[HSEsol] Cr₂Se₂ClI (Pmm2) (remark: doubtful): CBM effective mass = 0.61 m0
[rVV10] GeSi₄C₄Sn (I4̄), neutral Si_Sn center, 40-atom cell, from the pure elements (remark: doubtful: it includes the strain energy of another functional's geometry): defect formation energy = -1.35 eV
[DFT (LDA)] Ag2Cu3 (P4/mmm), (100) surface, 4.2 Å film: electronic density of states near the Fermi level (within about 0.2 eV) = 0.318 states/eV per atom
[N12-SX] Ca₄AlGa₃O₁₀ (C2) (remark: doubtful: it includes the strain energy of another functional's geometry): mixing energy relative to Ca₂Ga₂O₅ and Ca₂Al₂O₅ in the Ima2 structure = -7.018 meV atom⁻¹
[DFT-r2SCAN] SrPdSb (P6₃/mmc): lattice parameter along the a axis = 4.526 Å, cell length c = 9.290 Å, crystallographic density D_x = 6.364 g/cm³, average nearest-neighbour interatomic distance = 2.907 Å, minimum interatomic distance = 2.613 Å
[DFT-r2SCAN] TaRh₆Pt₅ (Cmmm), (010) slab, 11.6 Å film: workfunction = 5.16 eV
[DFT-r2SCAN] Y₅Ag (P4/mmm), (110) slab, 5.0 Å film: surface energy σ = 0.92 J m⁻²
[N12] Sn₃Ge₅Se₂Te₆ (Cm), neutral Se_Sn center (site 1 of 3), 48-atom cell, from the pure elements (remark: doubtful: it includes the strain energy of another functional's geometry): defect formation energy = 1.34 eV
[HSE06+D3] In₄Sb₄Se₃S (Cm): CBM effective mass = 0.38 m0
[MACE-MPA-0 (machine-learned potential)] TiNbMo₂N₄ (P6̄m2): volume per atom = 10.2 A^3/atom
[DFT-r2SCAN] Ru₂Co₃Ni₅Ag₆ (P1) (remark: doubtful): mixing energy relative to RuCo₄Ag₃ and RuNi₄Ag₃ in the Cm structure = -0.397 meV atom⁻¹
[DFT-PBEsol] Mg2Sc3Ni2, (110) film, about 11 Å thick (on the ordered crystal's own axes), with Li for the outermost Mg: electronic density of states near the Fermi level (within about 0.2 eV) = 0.962 states/eV per atom, spin polarization near the Fermi level = 10.89 %, largest local magnetic moment (spin contribution) = 0.263 μB
[r2SCAN+rVV10] NiWO₄ (P2/c), Sb_W center, 1 in 4 (remark: not the ground state): cell spin magnetic moment = 7 μB, largest local magnetic moment (spin contribution) = 1.656 μB
[HSE12] HfVW₂O₁₀ (Cm): largest local magnetic moment (spin contribution) = 0.995 μB
[DFT-r2SCAN] Ag₂CuPS₄ (I4̄), (100) slab, 13.8 Å film: theoretical smallest valence-to-conduction band gap at the same k-point = 2.000 eV
[mBEEF] Ni₄Mn₃Fe (I4/mmm): net magnetic moment μ = 2.18 μ_B/atom
[PET-MAD-S 1.6 (machine-learned potential)] Sc4Ir2Pt (R-3m): ΔH_f = -1.06 eV/atom
[HISS] Ta₆W₅Mo (Immm), (010) slab, 20.4 Å film: electronic density of states near the Fermi level (within about 0.2 eV) = 0.657 states/eV per atom
[DFT-r2SCAN] MnSn (P6/mmm), (101̄1) slab, 4.2 Å film: workfunction = 4.04 eV
[r2SCAN+SOC] cubic Laves phase LaAl₂ (Fd3̄m), neutral Nᵢ center, 24-atom cell, Al-rich (remark: doubtful): defect formation energy = -0.95 eV
[DFT-r2SCAN] TaW₃N₄ (P6̄m2), (112̄0) slab, 5.7 Å film: surface energy σ = 2.09 J m⁻²
[r2SCAN+SOC] NbVMo6 (P4/mmm), W substituting for Mo (site 2 of 3), 1 in 24: electronic density of states near the Fermi level (within about 0.4 eV) = 0.510 states/eV per atom
[DFT-PBEsol] B4P2AsSb (Pmm2): theoretical widest DOS gap near the Fermi level E_F = 0.574 eV, theoretical HOMO-LUMO gap = 0.574 eV
[PET-OMAD-S (machine-learned potential)] In₃Al₂P₂N₂As (Pm): modulus of rigidity (Hill average) = 36.61 GPa, Hill Young's modulus E_H = 96.49 GPa, highest Gamma-point phonon wavenumber of the calculated cell = 632.4 cm⁻¹, mixing energy relative to In₃Al₂N₄As and In₃Al₂P₄As in the R3m structure = 90.78 meV atom⁻¹, VRH Poisson's ratio = 0.318, Vickers hardness (empirical model) = 5.527 GPa